According to PBEsol on HSE06 geometries, Mo on Ti's site in tetragonal SrTiO3 (space group I4/mcm) (charge 0, spin 1, about C4h symmetry, nucleus: Ti with 6 O at 1.93 to 2.00 Å, 3.93 Å from the atom with the most spin, mean of 4 alike) (remark: hardly checked against measurements for such a metal; much of the isotropic part may be the PAW potential's error; some of the distortion may be the host's own; the orbital term is left out, and may be large) has a ⁴⁷Ti isotropic hyperfine coupling constant of 1.43 MHz.